| Formula | Symmetry | Case | Theory | Remark | Result |
|---|---|---|---|---|---|
| Sn4Se3S | Pm-3m | +3.6% biaxial strain in the (111) plane | SevenNet-0 (machine-learned potential) | - | volume 27.7 Å³ per atom |
| Ga3N2P | P3m1 | - | DFT-PBEsol | - | density of states within about 0.4 eV of the Fermi level 0.054 states/eV per atom |
| NiAl | R-3m | - | PET-OMat-S (machine-learned potential) | - | energy relative to the P213 structure 235.7 meV/atom |
| tetragonal In5P4Sb | I-4 | - | MACE-MPA-0 (machine-learned potential) | - | energy of formation -0.20 eV per atom |
| monoclinic FeIrNiPt | P2/m | - | DFT (r2SCAN) | not the ground state | net moment 1.21 μB per atom |
| CsCl-type RuSc | - | - | MS2 | - | calculated band gap 0.00 eV |
| orthorhombic IrPdSi2 | Pmn2_1 | - | DFT (LDA) | doubtful: it includes the strain energy of another functional's geometry | energy of formation -0.68 eV per atom |
| CuInI4 | R-3m | -1.5% biaxial strain in the (0001) plane | PBE+D3(BJ) | - | energy relative to the unstrained cell 2.165 meV/atom; mean in-plane stress, positive in tension -0.826 GPa |